First-principles data

AlBN2 (P3m1) by rSCAN -> energy of formation -1.16 eV/atom